Simulation summary

At the DFT (PBE) level, ZrNb3O8 [Cm, No. 8] (remark: doubtful: the result may have an error that comes from the set-up or the analysis) shows an average distance from the Nb site to its first coordination shell of 2.023 Å.